r²SCAN + SOC + Boltzmann transport with a constant mean free path gives Y<sub>3</sub>ReB<sub>7</sub> in Cmcm, orthorhombic (DFT-r2SCAN optimised structure, a<sub>0</sub> < c<sub>0</sub> < b<sub>0</sub>) (remark: the same calculation in r2SCAN missed its lab check; the mean Hall coefficient's sign depends on the scattering that is assumed) an ordinary R<sub>H</sub> (B ∥ a, B → 0, 295 K) of -10.0 ×10⁻¹⁰ m³/C, an ordinary Hall coefficient for B ∥ b and ω<sub>cτ</sub> ≪ 1 at 295 K (R<sub>H</sub> < 0 for electrons) of 5.16 ×10⁻¹⁰ m³/C, an ordinary weak-field Hall coefficient at 295 K with the field along the c axis (negative for electron-like carriers) of 8.82 ×10⁻¹⁰ m³/C and a direction-averaged ordinary low-field Hall coefficient R<sub>H</sub> at 295 K (negative for electrons) of 1.32 ×10⁻¹⁰ m³/C.
PBEsol + Boltzmann transport with a constant relaxation time gives Pd<sub>5</sub>AlI<sub>2</sub> in I4/mmm, tetragonal (r2SCAN-optimized geometry) (remark: the same calculation in r2SCAN missed its lab check on Hall coefficients for a constant mean free path; without dispersion, so weakly bound layers or chains may lie too far apart; so anisotropic that a polycrystal's value can lie far from the mean) an ordinary R<sub>H</sub> (B ∥ a, B → 0, 295 K) of -7.60 ×10⁻¹⁰ m³/C, an ordinary weak-field Hall coefficient at 295 K with the field along the c axis (negative for electron-like carriers) of -13.9 ×10⁻¹⁰ m³/C and a direction-averaged ordinary low-field Hall coefficient R<sub>H</sub> at 295 K (negative for electrons) of -9.69 ×10⁻¹⁰ m³/C.
r²SCAN + Boltzmann transport with a constant relaxation time gives ScZn<sub>12</sub> in I4/mmm, tetragonal (r2SCAN-optimized geometry) (remark: this method missed its lab check on Hall coefficients for a constant mean free path; the mean Hall coefficient's sign depends on the scattering that is assumed) an ordinary R<sub>H</sub> (B ∥ a, B → 0, 295 K) of -2.69 ×10⁻¹⁰ m³/C, an ordinary weak-field Hall coefficient at 295 K with the field along the c axis (negative for electron-like carriers) of 0.812 ×10⁻¹⁰ m³/C and a direction-averaged ordinary low-field Hall coefficient R<sub>H</sub> at 295 K (negative for electrons) of -1.52 ×10⁻¹⁰ m³/C.
r²SCAN + Boltzmann transport with a constant relaxation time predicts that AlB2-type TiB<sub>2</sub> (r2SCAN-optimized geometry) (remark: this method missed its lab check on Hall coefficients for a constant mean free path) has an ordinary R<sub>H</sub> (B ∥ a, B → 0, 295 K) of -30.9 ×10⁻¹⁰ m³/C, an ordinary weak-field Hall coefficient at 295 K with the field along the c axis (negative for electron-like carriers) of -21.0 ×10⁻¹⁰ m³/C and a direction-averaged ordinary low-field Hall coefficient R<sub>H</sub> at 295 K (negative for electrons) of -27.6 ×10⁻¹⁰ m³/C.
RPBE + Boltzmann transport with electron-phonon scattering predicts that beta′-AgZn in Pm-3m, cubic (remark: the same calculation in r2SCAN missed its lab check on Hall coefficients for a constant mean free path; the functionals disagree on the Hall coefficient's sign) has a low-field ordinary Hall constant at 295 K (positive if hole-like) of -0.081 ×10⁻¹⁰ m³/C and a lattice-scattering-limited Hall mobility at 295 K of 1.1 cm²/(V s).
PBEsol + Boltzmann transport with a constant relaxation time predicts that body-centered cubic V (r2SCAN-optimized geometry) (remark: the same calculation in r2SCAN missed its lab check on Hall coefficients for a constant mean free path) has a low-field ordinary Hall constant at 295 K (positive if hole-like) of 0.709 ×10⁻¹⁰ m³/C.
LAK + Boltzmann transport with a constant mean free path predicts that CsCl-type YCu (r2SCAN-optimized geometry) (remark: the same calculation in r2SCAN missed its lab check) has a low-field ordinary Hall constant at 295 K (positive if hole-like) of 1.06 ×10⁻¹⁰ m³/C.
r²SCAN + SOC + Boltzmann transport with a constant mean free path predicts that Ni3Ti-type TiPt<sub>3</sub> (r2SCAN-optimized geometry) (remark: the same calculation in r2SCAN missed its lab check) has an ordinary R<sub>H</sub> (B ∥ a, B → 0, 295 K) of -0.052 ×10⁻¹⁰ m³/C, an ordinary weak-field Hall coefficient at 295 K with the field along the c axis (negative for electron-like carriers) of 82.7 ×10⁻¹⁰ m³/C and a direction-averaged ordinary low-field Hall coefficient R<sub>H</sub> at 295 K (negative for electrons) of 27.5 ×10⁻¹⁰ m³/C.
PBEsol + Boltzmann transport with a constant relaxation time gives Ca<sub>3</sub>Rh<sub>8</sub>B<sub>6</sub> in Fmmm, orthorhombic (crystal structure from r²SCAN, cell edges a, b, c in order of increasing length) (remark: the same calculation in r2SCAN missed its lab check on Hall coefficients for a constant mean free path) an ordinary R<sub>H</sub> (B ∥ a, B → 0, 295 K) of 6.46 ×10⁻¹⁰ m³/C, an ordinary Hall coefficient for B ∥ b and ω<sub>cτ</sub> ≪ 1 at 295 K (R<sub>H</sub> < 0 for electrons) of 1.74 ×10⁻¹⁰ m³/C, an ordinary weak-field Hall coefficient at 295 K with the field along the c axis (negative for electron-like carriers) of 3.67 ×10⁻¹⁰ m³/C and a direction-averaged ordinary low-field Hall coefficient R<sub>H</sub> at 295 K (negative for electrons) of 3.96 ×10⁻¹⁰ m³/C.
HSE06 + Boltzmann transport with a constant mean free path gives Lu<sub>8</sub>Te in P-62m, hexagonal (r2SCAN-optimized geometry) (remark: the same calculation in r2SCAN missed its lab check; a component's sign depends on the scattering that is assumed; so anisotropic that a polycrystal's value can lie far from the mean) an ordinary R<sub>H</sub> (B ∥ a, B → 0, 295 K) of -4.31 ×10⁻¹⁰ m³/C, an ordinary weak-field Hall coefficient at 295 K with the field along the c axis (negative for electron-like carriers) of 2.95 ×10⁻¹⁰ m³/C and a direction-averaged ordinary low-field Hall coefficient R<sub>H</sub> at 295 K (negative for electrons) of -1.89 ×10⁻¹⁰ m³/C.
LAK + Boltzmann transport with a constant relaxation time predicts that Mo2C in Pbcn (r2SCAN structure, axes a < c < b) (remark: the same calculation in r2SCAN missed its lab check on Hall coefficients for a constant mean free path) has an ordinary R<sub>H</sub> (B ∥ a, B → 0, 295 K) of -3.64 ×10⁻¹⁰ m³/C, an ordinary Hall coefficient for B ∥ b and ω<sub>cτ</sub> ≪ 1 at 295 K (R<sub>H</sub> < 0 for electrons) of 0.039 ×10⁻¹⁰ m³/C, an ordinary weak-field Hall coefficient at 295 K with the field along the c axis (negative for electron-like carriers) of -2.55 ×10⁻¹⁰ m³/C and a direction-averaged ordinary low-field Hall coefficient R<sub>H</sub> at 295 K (negative for electrons) of -2.05 ×10⁻¹⁰ m³/C.
r²SCAN + Boltzmann transport with a constant relaxation time gives AlB2-type YB<sub>2</sub> in P6/mmm, hexagonal (r2SCAN-optimized geometry) (remark: this method missed its lab check on Hall coefficients for a constant mean free path; the mean Hall coefficient's sign depends on the scattering that is assumed) an ordinary R<sub>H</sub> (B ∥ a, B → 0, 295 K) of 1.56 ×10⁻¹⁰ m³/C, an ordinary weak-field Hall coefficient at 295 K with the field along the c axis (negative for electron-like carriers) of -0.332 ×10⁻¹⁰ m³/C and a direction-averaged ordinary low-field Hall coefficient R<sub>H</sub> at 295 K (negative for electrons) of 0.933 ×10⁻¹⁰ m³/C.
r²SCAN + Boltzmann transport with a constant relaxation time predicts that Nb<sub>2</sub>C in P-3m1, trigonal (r2SCAN-optimized geometry) (remark: this method missed its lab check on Hall coefficients for a constant mean free path; the lattice has imaginary phonons at 295 K in one or more functionals) has an ordinary R<sub>H</sub> (B ∥ a, B → 0, 295 K) of -35.7 ×10⁻¹⁰ m³/C, an ordinary weak-field Hall coefficient at 295 K with the field along the c axis (negative for electron-like carriers) of -25.8 ×10⁻¹⁰ m³/C and a direction-averaged ordinary low-field Hall coefficient R<sub>H</sub> at 295 K (negative for electrons) of -32.4 ×10⁻¹⁰ m³/C.
PBEsol + Boltzmann transport with a constant relaxation time gives LuNi4As2 in P42/mnm (r2SCAN structure) (remark: the same calculation in r2SCAN missed its lab check on Hall coefficients for a constant mean free path; the mean Hall coefficient's sign depends on the scattering that is assumed; so anisotropic that a polycrystal's value can lie far from the mean) an ordinary R<sub>H</sub> (B ∥ a, B → 0, 295 K) of 1.24 ×10⁻¹⁰ m³/C, an ordinary weak-field Hall coefficient at 295 K with the field along the c axis (negative for electron-like carriers) of 6.71 ×10⁻¹⁰ m³/C and a direction-averaged ordinary low-field Hall coefficient R<sub>H</sub> at 295 K (negative for electrons) of 3.06 ×10⁻¹⁰ m³/C.
PBEsol + Boltzmann transport with a constant mean free path predicts that CaPt<sub>2</sub> in P6<sub>3</sub>/mmc, hexagonal (r2SCAN-optimized geometry) (remark: the same calculation in r2SCAN missed its lab check; a component's sign depends on the scattering that is assumed) has an ordinary R<sub>H</sub> (B ∥ a, B → 0, 295 K) of -5.43 ×10⁻¹⁰ m³/C, an ordinary weak-field Hall coefficient at 295 K with the field along the c axis (negative for electron-like carriers) of -2.37 ×10⁻¹⁰ m³/C and a direction-averaged ordinary low-field Hall coefficient R<sub>H</sub> at 295 K (negative for electrons) of -4.41 ×10⁻¹⁰ m³/C.
LAK + Boltzmann transport with a constant relaxation time gives WP2 in Cmc21 (r2SCAN structure, axes a < c < b) (remark: the same calculation in r2SCAN missed its lab check on Hall coefficients for a constant mean free path; a component's sign depends on the scattering that is assumed; so anisotropic that a polycrystal's value can lie far from the mean) an ordinary R<sub>H</sub> (B ∥ a, B → 0, 295 K) of -18.3 ×10⁻¹⁰ m³/C, an ordinary Hall coefficient for B ∥ b and ω<sub>cτ</sub> ≪ 1 at 295 K (R<sub>H</sub> < 0 for electrons) of -12.4 ×10⁻¹⁰ m³/C, an ordinary weak-field Hall coefficient at 295 K with the field along the c axis (negative for electron-like carriers) of -31.6 ×10⁻¹⁰ m³/C and a direction-averaged ordinary low-field Hall coefficient R<sub>H</sub> at 295 K (negative for electrons) of -20.8 ×10⁻¹⁰ m³/C.
HSE06 + Boltzmann transport with a constant relaxation time gives BaRh2P2 in I4/mmm (r2SCAN structure) (remark: the same calculation in r2SCAN missed its lab check on Hall coefficients for a constant mean free path; a component's sign depends on the scattering that is assumed) an ordinary R<sub>H</sub> (B ∥ a, B → 0, 295 K) of 0.330 ×10⁻¹⁰ m³/C, an ordinary weak-field Hall coefficient at 295 K with the field along the c axis (negative for electron-like carriers) of -0.684 ×10⁻¹⁰ m³/C and a direction-averaged ordinary low-field Hall coefficient R<sub>H</sub> at 295 K (negative for electrons) of -0.008 ×10⁻¹⁰ m³/C.
LAK + Boltzmann transport with a constant relaxation time gives Sc<sub>5</sub>Si<sub>3</sub> in P6<sub>3</sub>/mcm, hexagonal (r2SCAN-optimized geometry) (remark: the same calculation in r2SCAN missed its lab check on Hall coefficients for a constant mean free path) an ordinary R<sub>H</sub> (B ∥ a, B → 0, 295 K) of -7.57 ×10⁻¹⁰ m³/C, an ordinary weak-field Hall coefficient at 295 K with the field along the c axis (negative for electron-like carriers) of -13.8 ×10⁻¹⁰ m³/C and a direction-averaged ordinary low-field Hall coefficient R<sub>H</sub> at 295 K (negative for electrons) of -9.65 ×10⁻¹⁰ m³/C.
r²SCAN + Boltzmann transport with a constant relaxation time gives Lu4Rh7Ge6 in Im-3m (r2SCAN structure) (remark: this method missed its lab check on Hall coefficients for a constant mean free path; the mean Hall coefficient's sign depends on the scattering that is assumed) a low-field ordinary Hall constant at 295 K (positive if hole-like) of -0.191 ×10⁻¹⁰ m³/C.
PBEsol + Boltzmann transport with a constant mean free path predicts that Pd5In3 in Pbam (r2SCAN structure, axes c < a < b) (remark: the same calculation in r2SCAN missed its lab check; the mean Hall coefficient's sign depends on the scattering that is assumed) has an ordinary R<sub>H</sub> (B ∥ a, B → 0, 295 K) of -2.99 ×10⁻¹⁰ m³/C, an ordinary Hall coefficient for B ∥ b and ω<sub>cτ</sub> ≪ 1 at 295 K (R<sub>H</sub> < 0 for electrons) of -3.67 ×10⁻¹⁰ m³/C, an ordinary weak-field Hall coefficient at 295 K with the field along the c axis (negative for electron-like carriers) of -1.01 ×10⁻¹⁰ m³/C and a direction-averaged ordinary low-field Hall coefficient R<sub>H</sub> at 295 K (negative for electrons) of -2.56 ×10⁻¹⁰ m³/C.
HSE06 + Boltzmann transport with a constant mean free path gives 6R-CaGe<sub>2</sub> in R-3m, rhombohedral (r2SCAN-optimized geometry) (remark: the same calculation in r2SCAN missed its lab check; the mean Hall coefficient's sign depends on the scattering that is assumed) an ordinary R<sub>H</sub> (B ∥ a, B → 0, 295 K) of -63.2 ×10⁻¹⁰ m³/C, an ordinary weak-field Hall coefficient at 295 K with the field along the c axis (negative for electron-like carriers) of -79.9 ×10⁻¹⁰ m³/C and a direction-averaged ordinary low-field Hall coefficient R<sub>H</sub> at 295 K (negative for electrons) of -68.8 ×10⁻¹⁰ m³/C.
LAK + Boltzmann transport with a constant mean free path predicts that SrPd2As2 in I4/mmm (r2SCAN structure) (remark: the same calculation in r2SCAN missed its lab check; a component's sign depends on the scattering that is assumed) has an ordinary R<sub>H</sub> (B ∥ a, B → 0, 295 K) of -0.194 ×10⁻¹⁰ m³/C, an ordinary weak-field Hall coefficient at 295 K with the field along the c axis (negative for electron-like carriers) of -0.530 ×10⁻¹⁰ m³/C and a direction-averaged ordinary low-field Hall coefficient R<sub>H</sub> at 295 K (negative for electrons) of -0.306 ×10⁻¹⁰ m³/C.
HSE06 + Boltzmann transport with a constant relaxation time gives Hf<sub>5</sub>GaSn<sub>3</sub> in P6<sub>3</sub>/mcm, hexagonal (r2SCAN-optimized geometry) (remark: the same calculation in r2SCAN missed its lab check on Hall coefficients for a constant mean free path; so anisotropic that a polycrystal's value can lie far from the mean) an ordinary R<sub>H</sub> (B ∥ a, B → 0, 295 K) of -0.718 ×10⁻¹⁰ m³/C, an ordinary weak-field Hall coefficient at 295 K with the field along the c axis (negative for electron-like carriers) of -4.82 ×10⁻¹⁰ m³/C and a direction-averaged ordinary low-field Hall coefficient R<sub>H</sub> at 295 K (negative for electrons) of -2.08 ×10⁻¹⁰ m³/C.
r²SCAN + SOC + Boltzmann transport with a constant mean free path predicts that Mo3Ir in Pm-3n (r2SCAN structure) (remark: the same calculation in r2SCAN missed its lab check; the lattice has imaginary phonons at 295 K in one or more functionals; the mean Hall coefficient's sign depends on the scattering that is assumed) has a low-field ordinary Hall constant at 295 K (positive if hole-like) of -0.165 ×10⁻¹⁰ m³/C.